{"formula": "ZnAc₂O₄", "sg": "I4/mmm", "xc": "HSE06", "cell length a [Å]": 3.960, "unit-cell edge length c [Å]": 13.23, "density [g/cm3]": 9.339, "average distance from each atom to its closest neighbor [Å]": 2.223, "minimum first-shell distance around O [Å]": 1.980, "maximum distance from O to its first-shell neighbors [Å]": 2.451}